Simulation summary

monoclinic Ag₃IF₂ [C2/m]
functional: DFT (r2SCAN)
ΔE(VB1–VB2): 0.00 eV

cubic Fr₂RbSbBr₆ [Fm3̄m]
functional: r²SCAN+rVV10
ΔE(VB1–VB2): 1.04 eV

InWO4Cl [C2/m]
functional: DFT (r2SCAN)
ΔE(VB1–VB2): 0.03 eV

hexagonal Rb₃Sb [P6₃/mmc]
functional: r²SCAN+rVV10
ΔE(VB1–VB2): 0.00 eV

LiSi2BO6 [Ibam]
functional: DFT (r2SCAN)
ΔE(VB1–VB2): 0.24 eV

monoclinic In₂O₃ [C2/m]
functional: DFT (r2SCAN)
ΔE(VB1–VB2): 0.01 eV

rhombohedral K₃Tl₃ZrO₈ [R3̄m]
functional: DFT (r2SCAN)
ΔE(VB1–VB2): 0.05 eV

monoclinic C₁₁H₂₁NO₇ [P2₁]
functional: r²SCAN+rVV10
ΔE(VB1–VB2): 0.00 eV

tetragonal Rb₂OsO₂Cl₄ [I4/mmm]
functional: r²SCAN+rVV10
ΔE(VB1–VB2): 1.37 eV

monoclinic C₁₃H₁₄F₃NO₃ [P2₁]
functional: r²SCAN+rVV10
ΔE(VB1–VB2): 0.03 eV

C19H16N2O [P-1]
functional: r²SCAN+rVV10
ΔE(VB1–VB2): 0.08 eV

C30H18N6O4S12 [P-1]
functional: r²SCAN+rVV10
ΔE(VB1–VB2): 0.00 eV

monoclinic CH₄N₈O₄ [Pc]
functional: r²SCAN+rVV10
ΔE(VB1–VB2): 0.00 eV

rhombohedral Hf(SeO₃)₂ [R3]
functional: r²SCAN+rVV10
ΔE(VB1–VB2): 0.88 eV

tetragonal PH₄Br [P4/nmm]
functional: r²SCAN+rVV10
ΔE(VB1–VB2): 0.00 eV

orthorhombic K₂Al₂O(OH)₆ [Aea2]
functional: DFT (r2SCAN)
ΔE(VB1–VB2): 0.00 eV

CsTl(SeO4)2 [R-3]
functional: DFT (r2SCAN)
ΔE(VB1–VB2): 0.00 eV

CsBrO4 [I41/amd]
functional: DFT (r2SCAN)
ΔE(VB1–VB2): 0.00 eV

monoclinic Ca₄ErO(BO₃)₃ [Cm]
functional: DFT (r2SCAN)
ΔE(VB1–VB2): 0.13 eV

rhombohedral RbKBa₂Br₆ [R3]
functional: r²SCAN+rVV10
ΔE(VB1–VB2): 0.01 eV

trigonal LiInThCl₆ [P3̄1c]
functional: r²SCAN+rVV10
ΔE(VB1–VB2): 0.38 eV

monoclinic Cs₂Mg(SCN)₄·2H₂O [C2/c]
functional: r²SCAN+rVV10
ΔE(VB1–VB2): 0.00 eV

KTaF6 [Fm-3m]
functional: DFT (r2SCAN)
ΔE(VB1–VB2): 0.00 eV

monoclinic MgWO₄ [P2/c]
functional: DFT (r2SCAN)
ΔE(VB1–VB2): 0.14 eV

orthorhombic Sr₂TmNbO₆ [Imm2]
functional: DFT (r2SCAN)
ΔE(VB1–VB2): 0.00 eV

CaTaBO5 [C2/c]
functional: DFT (r2SCAN)
ΔE(VB1–VB2): 0.00 eV

monoclinic CsAgPSe₃ [P2₁/c]
functional: r²SCAN+rVV10
ΔE(VB1–VB2): 0.17 eV

triclinic K₄PbO₄ [P1̄]
functional: DFT (r2SCAN)
ΔE(VB1–VB2): 0.00 eV

C2H10Br2N4OS2 [P2/c]
functional: r²SCAN+rVV10
ΔE(VB1–VB2): 0.00 eV

rhombohedral Na₃BiCl₆ [R3̄]
functional: r²SCAN+rVV10
ΔE(VB1–VB2): 0.60 eV

Na2LiCdBr5 [Cmc21]
functional: r²SCAN+rVV10
ΔE(VB1–VB2): 0.00 eV

monoclinic C₂H₃AgN₄ [C2/c]
functional: r²SCAN+rVV10
ΔE(VB1–VB2): 0.00 eV